1. one Mg atom on free-standing monolayer GaSe with one Se vacancy in the upper face, where it lands from below: r2SCAN+rVV10 net atomic charge of Mg from Bader analysis 1.61 e, Hirshfeld magnetic moment of Mg 0.00 μ_B, total magnetic moment 0 μ_B, nearest-neighbour Mg–Se distance 2.46 Å
2. scandium trialuminide (Al$_{3}$Sc) (space group Pm$\bar{3}$m), Mg diffusion via vacancies, on Al's site, paired with a vacancy of Al: r²SCAN Q$_{Bader}$(Mg), lowest-energy state 1.47 e, magnetic moment of Mg in the lowest-energy state 0.0 μ_B, relaxation volume in the lowest-energy state 5.3 Å³, d$_{min}$(Mg-Al) in the lowest-energy configuration 2.89 Å, d$_{min}$(Mg-Sc) in the lowest-energy configuration 2.92 Å
3. one magnesium atom on a suspended hexagonal BN single layer with one nitrogen monovacancy, where it lands from above: r2SCAN+rVV10 net atomic charge of Mg from Bader analysis 0.58 e, Hirshfeld magnetic moment of Mg 0.63 μ_B, total magnetic moment 1 μ_B, nearest-neighbour Mg–B distance 2.42 Å
4. Ru (space group P63/mmc), cleavage through a sheet of Mg on Ru sites in the (0001) plane, 3.95 Mg per nm² or 1 per 4 primitive cells of the plane, neutral cell, cut between atomic planes 2.13 Å apart, with Mg in the crystal before cleaving: r²SCAN q$_{Bader}$(Mg) 1.54 e, shortest Mg-Ru interatomic distance 2.706 Å, expansion perpendicular to the sheet 0.03 Å
5. clean MgO(100) slab, surface Mg atom (bonded to 5 O, and to O of the adsorbate; level with the adsorbate-free surface's top heavy atom; one of 2 alike) beside intact adsorbed H2O2, coverage 0.71 per nm²: r2SCAN on r2SCAN+rVV10 geometries Bader charge on Mg in the ground state 1.68 e, Bader atomic charge q(Mg) in the core-hole final state, hole charge counted 2.27 e
6. aluminum phosphide (AlP) (space group F$\bar{4}$3m), magnesium replacing aluminum at the intrinsic stacking fault on the (111) plane, charge -1: r2SCAN (VASP) magnesium Bader net charge at the nearest site to the fault plane 1.6 e, d$_{min}$(Mg–P) at the site closest to the fault plane 2.485 Å, Mg off-site displacement (site nearest the fault plane) 0.00 Å, Bader charge of Mg far from the fault 1.6 e, shortest Mg–P bond length far from the fault 2.478 Å, off-site shift Δr(Mg) at a site remote from the fault 0.01 Å
7. anatase titanium dioxide, F–Mg defect pair ($\mathrm{F_{O}}$–$\mathrm{Mg_{Ti}}$), charge -1, atom: Mg with 5 O at 1.99 to 2.10 Å and 1 F at 2.09 Å, part of the defect: r²SCAN ground-state Bader charge of Mg 1.69 e
8. single interstitial Mg atom in a-Ta$_{2}$O$_{5}$, charge +2, mean over cells: r²SCAN (remark: a learned potential made the glass) q$_{Bader}$(Mg) at the starting point of migration 1.78 e, total spin magnetic moment at the initial NEB endpoint 0 μ_B, closest-atom distance from Mg at the starting site for migration 1.99 Å, E$_{strain}$ of the glass (initial state of migration) 1.93 eV
9. InGaZnO4 (space group P2/m), Mg on Zn's site next to a vacancy of Zn, Ga and Zn ordered in rows, charge -2, atom: Mg with 5 O at 1.96 to 2.08 Å, part of the defect: r²SCAN ground-state Bader charge of Mg 1.68 e
10. α-cristobalite SiO$_{2}$(101) surface with 4.9 single silanol groups per nm², Mg atom (in H2MgN; bonded to N, and to 2 O of the surface) of the adsorbed product of the step O-Mg(C5H5)* + NH3 → O-Mg(NH2)* + CpH (earlier: MgCp2 binds at O-H and loses Cp as CpH), coverage 0.61 per nm²: r2SCAN on r2SCAN+rVV10 geometries (remark: the product may have lower forms) Bader charge on Mg in the ground state 1.67 e, Bader atomic charge q(Mg) in the core-hole final state, hole charge counted 2.26 e, core-hole-induced increase in the adsorbate's Bader electron count (overestimates CT) 0.21
11. gallium antimonide (GaSb) (space group F$\bar{4}$3m), magnesium replacing gallium at the intrinsic stacking fault on the (111) plane, charge -1: r²SCAN magnesium Bader net charge at the nearest site to the fault plane 1.54 e, d$_{min}$(Mg–X) at the site nearest the fault plane, X = any neighboring atom 2.748 Å, Bader charge of Mg far from the fault 1.54 e, nearest-neighbor distance of Mg far from the fault 2.738 Å
12. an extra Mg atom in hydrogenated amorphous silicon carbonitride (SiCN:H) with 39% H, charge +1, mean over cells' lowest sites: r²SCAN (remark: the glass is a bond-switching model; charge or spin leaves the guest in some cells) net atomic charge of Mg from Bader analysis 1.41 e, total magnetic moment 1 μ_B